- monoclinic Mg₇YZn₅ (C2), substitutional Ga on the Zn site (Ga_Zn) (12-fold site), 1 of 10 replaced: HSE (remark: doubtful) energy of substitution -0.1 eV
- LaFBrI (R3m), Te substituting for I, 1 in 7: SevenNet-0+D3(BJ) (machine-learned potential) energy of substitution 1.6 eV
- tetradymite-type Bi₂Te₂Se, substitutional Mg on the Bi site (Mg_Bi), 1 of 14 replaced: PET-OMat-S (machine-learned potential) (remark: doubtful: it includes the strain energy of another functional's geometry) energy of substitution -1.0 eV
- tetragonal La₃CoBi (I4/mcm), substitutional As on the Bi site (As_Bi), 1 of 6 replaced: r²SCAN energy of substitution 0.0 eV
- rhombohedral La₃PbC (R-3m), substitutional Al on the Pb site (Al_Pb), 1 of 7 replaced: r²SCAN energy of substitution 1.3 eV
- kesterite-type Cu₂ZnSnSe₄, substitutional Ga on the Cu site (Ga_Cu) (site 1 of 2), 1 of 8 replaced: r2SCAN+D3(BJ) (remark: doubtful) energy of substitution 0.7 eV
- Fe3Co4NiB4 (Cmm2), Mn substituting for Fe (next to 4 B, 8 Co, 1 Fe and 2 Ni), 1 in 9: r2SCAN+rVV10 (remark: doubtful: it includes the strain energy of another functional's geometry) energy of substitution -0.3 eV
- tetragonal Mg₂Au₉Ag (P4/mmm), substitutional Cd on the Mg site (Cd_Mg), 1 of 4 replaced: GGA-PBEsol energy of substitution 1.1 eV
- Ca2NiSn2 (C2/m), As substituting for Sn (9-fold site), 1 in 12: HSE (remark: doubtful: it includes the strain energy of another functional's geometry) energy of substitution -1.1 eV
- monoclinic Cd₃Zn₃S₂Se₄ (Pm), substitutional Te on the S site (Te_S) (next to 2 Cd and 2 Zn), 1 of 4 replaced: HSE (remark: doubtful: it includes the strain energy of another functional's geometry) energy of substitution 0.8 eV
- hexagonal Nb₂AuC (P6₃/mmc), substitutional Ge on the C site (Ge_C), 1 of 8 replaced: LDA (remark: doubtful: it includes the strain energy of another functional's geometry) energy of substitution 4.4 eV
- spinel ZnGa₂O₄, substitutional Rh on the Zn site (Rh_Zn), 1 of 4 replaced: GGA-PBEsol energy of substitution 4.7 eV